Calculated properties

SmRu₂Ge₂ in I4/mmm; GGA-PBEsol; net magnetization: 1.14 μB per atom
CuCo$_3$, (11$\bar{2}$0)-oriented film, parent-cubic {110} orientation, thickness of about 7 Å, with replacement of the outermost copper by palladium; HSE; net magnetization: 1.49 μB per atom
KNaSmNbO5 in P4/nmm, (100) surface, 5.6 Å film; r²SCAN; net magnetization: 0.56 μB per atom
(1 1 0) RhCr$_5$ surface in No. 123, 8.0 Å thin film; r²SCAN (remark: doubtful: the cells may be in different spin or electronic states, so their differences needn't come from the stated change); net magnetization: 1.89 μB per atom
(1 1 0) Ni$_2$Sc$_3$Mg$_2$ surface in No. 65, 3.6 Å thin film; GGA-PBEsol; net magnetization: 0.21 μB per atom
(1 1 0) CrMoNbTa surface in No. 216, 6.6 Å thin film; GGA-PBEsol; net magnetization: 0.24 μB per atom
Al$_3$Rh$_2$Mn in No. 123; GGA-PBEsol; net magnetization: 0.28 μB per atom
CuCo$_2$Ti$_3$ in No. 123; optB86b-vdW; net magnetization: 0.00 μB per atom
AlPd$_2$Ni$_4$Ti$_5$ in No. 44; OFR2; net magnetization: 0.19 μB per atom
(1 0 0) Fe$_4$ScAs$_2$ surface in No. 136, 10.4 Å thin film; GGA-PBEsol (remark: doubtful); net magnetization: 0.82 μB per atom
IrCo$_5$V$_5$Ti in No. 8; GGA-PBEsol; net magnetization: 0.82 μB per atom
NpAsS in P4/nmm; optB86b-vdW+SOC; net magnetization: 1.03 μB per atom
MoCu$_2$O$_5$ in No. 12; vdW-DF-C09; net magnetization: 0.06 μB per atom
Ir$_2$Fe in No. 12; HSE (remark: not the ground state); net magnetization: 1.26 μB per atom
NdNi2P2 in I4/mmm, (100) surface, 3.9 Å film; r²SCAN; net magnetization: 0.73 μB per atom
(1 0 0) Ga$_3$VTi$_4$ surface in No. 140, 10.0 Å thin film; GGA-PBEsol; net magnetization: 0.14 μB per atom